Simulation summary

Compound & Space group & System & Theory & Remark & Result \\
\hline
PdP2 & C2/c & +1% biaxial strain in the (001) plane & DFT-PBEsol & - & strain energy per atom 2.126 meV/atom; avg. in-plane stress (+ = tension) 2.095 GPa \\
tetragonal perovskite PbTiO$_3$ & - & +3.6% biaxial strain in the (100) plane, other dimensions held & DFT-PBEsol & - & strain energy per atom 18.08 meV/atom; avg. in-plane stress (+ = tension) 6.101 GPa \\
Al3 As1 P2 & P3m1 & +0.75% uniaxial strain along [1-100] & PET-OMAD-S (machine-learned potential) & - & strain energy per atom 0.401 meV/atom; longitudinal stress in uniaxial tension (+) or compression (−) 0.806 GPa \\
Ge4 Ni2 Pd1 Pt1 & Pm & -1% biaxial strain in the (001) plane & DFT-PBEsol & - & strain energy per atom 2.170 meV/atom; avg. in-plane stress (+ = tension) -2.321 GPa \\
As2 Ca1 Ga1 Li1 & P3m1 & -3.6% biaxial strain in the (0001) plane & SevenNet-l3i5+D3(BJ) (machine-learned potential) & - & strain energy per atom 16.36 meV/atom; avg. in-plane stress (+ = tension) -3.791 GPa \\
C1 Ca1 O3 & Pnma & +0.8% biaxial strain in the (001) plane & DFT-PBE & - & strain energy per atom 0.355 meV/atom; avg. in-plane stress (+ = tension) 0.660 GPa \\
Ga4 S1 Se2 Te1 & P3m1 & -1.5% biaxial strain in the (0001) plane & PET-MAD-S 1.6+D3(BJ) (machine-learned potential) & - & strain energy per atom 4.273 meV/atom; avg. in-plane stress (+ = tension) -1.847 GPa \\
As1 Ga4 P3 & Cm & +3% uniaxial strain along [010], other dimensions held & PET-OMAD-S (machine-learned potential) & - & strain energy per atom 7.840 meV/atom; longitudinal stress in uniaxial tension (+) or compression (−) 3.913 GPa \\
double perovskite Cs$_2$AgSbCl$_6$ & Fm-3m & -1% uniaxial strain along [001] & DFT-PBE & - & strain energy per atom 0.239 meV/atom; longitudinal stress in uniaxial tension (+) or compression (−) -0.237 GPa \\
Co1 Cu1 Ni1 & Imm2 & +3% biaxial strain in the (100) plane, other dimensions held & SevenNet-l3i5 (machine-learned potential) & - & strain energy per atom 29.52 meV/atom; avg. in-plane stress (+ = tension) 13.15 GPa \\
Al2 Sn2 Sr3 & Immm & +4.5% biaxial strain in the (001) plane & MACE-MPA-0 (machine-learned potential) & - & strain energy per atom 25.99 meV/atom; avg. in-plane stress (+ = tension) 2.624 GPa \\
zinc-blende GaAs & F-43m & -3% uniaxial strain along [111] & DFT-PBE & - & strain energy per atom 8.392 meV/atom; longitudinal stress in uniaxial tension (+) or compression (−) -3.678 GPa \\
Mg1 O2 Zn1 & P-6m2 & -0.8% uniaxial strain along [0001] & PBEsol+D3(BJ) & - & strain energy per atom 0.424 meV/atom; longitudinal stress in uniaxial tension (+) or compression (−) -1.553 GPa \\
Br7 Ga4 & R-3m & -0.75% biaxial strain in the (0001) plane & PET-MAD-S 1.6 (machine-learned potential) & - & strain energy per atom 0.385 meV/atom; avg. in-plane stress (+ = tension) -0.272 GPa \\
cubic SrTiO3 & Pm-3m & -1.6% uniaxial strain along [111] & rigid-ion Morse (force field) & - & strain energy per atom 2.973 meV/atom; longitudinal stress in uniaxial tension (+) or compression (−) -4.945 GPa \\
O2 Ti1 & P3$_2$21 & +0.8% uniaxial strain along [1-100] & DFT-PBEsol & - & strain energy per atom 0.149 meV/atom; longitudinal stress in uniaxial tension (+) or compression (−) 0.393 GPa \\
Ga1 In1 N2 & P-4m2 & +1% biaxial strain in the (001) plane, other dimensions held & PET-OMAD-S (machine-learned potential) & - & strain energy per atom 2.676 meV/atom; avg. in-plane stress (+ = tension) 3.141 GPa \\
cubic perovskite LaAlO$_3$ & - & +1% biaxial strain in the (001) plane & optB86b-vdW & - & strain energy per atom 2.386 meV/atom; avg. in-plane stress (+ = tension) 3.709 GPa \\
Se1 Te1 W1 & P-6m2 & +2% biaxial strain in the (0001) plane & PBE+D3(BJ) & - & strain energy per atom 10.20 meV/atom; avg. in-plane stress (+ = tension) 3.645 GPa \\
Co4 Ge1 Ni4 Si3 & Pm & +1% uniaxial strain along [010] & PET-OMat-S (machine-learned potential) & - & strain energy per atom 0.788 meV/atom; longitudinal stress in uniaxial tension (+) or compression (−) 2.302 GPa \\
Mo1 P1 Zr1 & P-62m & +0.8% biaxial strain in the (0001) plane & optB88-vdW & doubtful: it includes the strain energy of another functional's geometry & strain energy per atom -7.294 meV/atom \\
Au1 Ni1 Pd1 Sn1 & P3m1 & -1% biaxial strain in the (11-20) plane & DFT-PBEsol & - & strain energy per atom 0.956 meV/atom; avg. in-plane stress (+ = tension) -0.951 GPa \\
Cd1 Cl1 Hg1 P1 & Pmm2 & +2.4% biaxial strain in the (010) plane, other dimensions held & PBE+D3(BJ) & - & strain energy per atom 7.011 meV/atom; avg. in-plane stress (+ = tension) 1.559 GPa \\
Ga2 In1 N3 & P-3m1 & -1% uniaxial strain along [11-20] & DFT-PBE & - & strain energy per atom 0.923 meV/atom; longitudinal stress in uniaxial tension (+) or compression (−) -2.653 GPa \\